Calculated properties

| Crystal | System | Theory | Remark | Result |
|---|---|---|---|---|
| gaseous Zn(O2CH)2 | name: bis(formato)zinc | binary-encounter-Bethe (BEB) theory on Hartree-Fock orbitals with an ωB97M-V threshold | not checked against measurements | electron-impact total ionization cross section (TICS) at 12 eV 0.0510 Å² |
| gaseous Al(OiPr)3 | name: triisopropoxoaluminium | binary-encounter-Bethe (BEB) theory on G0W0 levels//ωB97X-D3(BJ) | not checked against measurements | electron-impact total ionization cross section (TICS) at 12 eV 0.737 Å²; electron-impact total ionization cross section (TICS) at 15 eV 3.65 Å²; electron-impact total ionization cross section (TICS) at 20 eV 11.2 Å²; electron-impact total ionization cross section (TICS) at 30 eV 22.4 Å²; electron-impact total ionization cross section (TICS) at 50 eV 31.9 Å²; electron-impact total ionization cross section (TICS) at 70 eV 34.1 Å² |